Computed values

optB88-vdW//rev-vdW-DF2 run on the reaction MoO2(acac)2* → MoO2(CH3C(O)CC(CH3)O)(acac)* + H* on Mo(110) precovered with 11.4 Si per nm², 1.75 nm² cell, acac: acetylacetonate (remark: the same calculation in rev-vdW-DF2 missed its lab check on clean surfaces' barriers; the barrier may be too high, as the path starts above the reactants' lowest state; it binds differently on the clean surface) finished: energy of the transition state less that on the clean surface, both relative to the gas = 3.84 eV
r2SCAN+rVV10//rev-vdW-DF2 run on reaction Rh(acac)(cod)* → Rh(cod)* + acac* on Rh(111) precovered with 1.3 acac per nm², 1.57 nm² cell, acac: acetylacetonate, cod: 1,5-cyclooctadiene (remark: the same calculation in rev-vdW-DF2 missed its lab check on clean surfaces' barriers; the slab's lower magnetic state isn't used; the clean surface's value is doubtful) finished: energy of the transition state less that on the clean surface, both relative to the gas = 0.40 eV
rev-vdW-DF2 run on O2(ads) → 2 O(ads) on Ru(10-15) covered with 5.9 C2H5 nm⁻², surface cell area 1.35 nm² (remark: this method missed its lab check on clean surfaces' barriers; the layer has a lower arrangement that the search missed; the layer rearranges into a higher form than its reference, and a lower one may exist; the search may have missed a lower arrangement of the layer) finished: energy of the transition state less that on the clean surface, both relative to the gas = 0.81 eV
optB88-vdW//rev-vdW-DF2 run on reaction Ir(EtCp)(cod)* → Ir(cyclo[CCH2CH2CHCHCH2CH2CH])(EtCp)* + H* on Ir(111) precovered with 0.6 (EtCp) per nm², 1.61 nm² cell, cod: 1,5-cyclooctadiene (remark: the same calculation in rev-vdW-DF2 missed its lab check on clean surfaces' barriers; it binds differently on the clean surface) finished: energy of the transition state less that on the clean surface, both relative to the gas = 0.06 eV
optB88-vdW//rev-vdW-DF2 run on reaction Ni(CO)4* → Ni(CO)3* + CO* on Al/Ni-terminated NiAl(110) precovered with 3.2 CH3 per nm², surface cell area 0.94 nm² (remark: the same calculation in rev-vdW-DF2 missed its lab check on clean surfaces' barriers; it binds differently on the clean surface) finished: energy of the transition state less that on the clean surface, both relative to the gas = -1.38 eV
optB88-vdW//rev-vdW-DF2 run on the reaction RuCp2* → Ru(cyclo[CCHCHCHCH])(Cp)* + H* on Al-terminated RuAl(100) precovered with 22.3 Ru per nm², 1.61 nm² cell (remark: the same calculation in rev-vdW-DF2 missed its lab check on clean surfaces' barriers; the barrier may be far too high, as the path may not begin at the reactant's lowest pose; the program warned about an electronic state; the search may have missed a lower arrangement of the layer; it binds differently on the clean surface) finished: energy of the transition state less that on the clean surface, both relative to the gas = -4.59 eV
r2SCAN+rVV10//rev-vdW-DF2 run on reaction MoCl* → Mo* + Cl* on Si-terminated tetragonal MoSi2(112) precovered with 7.3 Si per nm², surface cell area 1.24 nm² (remark: the same calculation in rev-vdW-DF2 missed its lab check on clean surfaces' barriers; the saddle has no imaginary mode on a rigid slab; the surface itself rearranges; the layer rearranges into a higher form than its reference, and a lower one may exist; the search may have missed a lower arrangement of the layer) finished: energy of the transition state less that on the clean surface, both relative to the gas = -1.04 eV
optB88-vdW//rev-vdW-DF2 run on reaction Co(tmeda)Cl* → CoCl* + tmeda* on Co/Si-terminated CoSi(100) precovered with 15.4 Si per nm², 1.56 nm² cell, tmeda: tetramethylethylenediamine (remark: the same calculation in rev-vdW-DF2 missed its lab check on clean surfaces' barriers; the saddle has no imaginary mode on a rigid slab; the surface itself rearranges; the layer is metastable; a lower path, on which other bonds change too, may exist; DFT didn't follow the whole path; the saddle is mainly another motion than the bond's breaking; it binds differently on the clean surface; the clean surface's cell may differ in width) finished: energy of the transition state less that on the clean surface, both relative to the gas = 0.50 eV